DFT results

h-BN (P63/mmc) | DFT (LDA) (remark: doubtful) | directionally averaged hole effective mass (harmonic mean) 0.870 m_0